Computed values

crystal	space group	case	method	remark	result
TiRhSi	Pnma	(100) surface plane, film 12.4 angstroms in thickness	r2SCAN meta-GGA	-	density of states within about 0.2 eV of the Fermi energy 0.677 states/eV per atom
Mg₂Pb₃S₄Se	R3̄m	(112̄0) surface plane, film 4.0 angstroms in thickness	PET-MAD-S 1.6 (machine-learned potential)	-	surface energy γ 0.24 J/m2
Hf₂PtGa₂	C2/m	-	r2SCAN meta-GGA	-	a 10.04 Å; lattice constant b 4.092 Å; c lattice constant 9.644 Å; ρ_calc 12.86 g/cm^3; mean distance to the closest neighbouring atom 2.622 Å; β (conventional cell) 115.6 deg
Sr₂Pd₂Ga	Fdd2	(100) surface plane, film 5.1 angstroms in thickness	r2SCAN meta-GGA	-	vacuum work function 2.80 eV
Ba2Pd3AuSn4	P-4m2	neutral B interstitial, 30-atom cell, from the pure elements	HSE06 hybrid DFT	doubtful: it includes the strain energy of another functional's geometry	E_f 2.58 eV
Na₃Ca₂BiO₆	Fddd	neutral calcium self-interstitial, 24 atoms per supercell	r2SCAN meta-GGA	-	maximum displacement of a host atom from its unrelaxed position 3.165 Å
BiAs3Se6	P21/m	(010) surface, 5.7 Å film	DFT-LDA	-	valence band maximum below the vacuum level 5.45 eV
NbTi₅C₆	P3̄m1	neutral carbon vacancy defect (site 2 of 3), 48-atom cell, μ_i = μ_i(pure element)	MACE-MPA-0 (machine-learned potential)	-	E_f 0.65 eV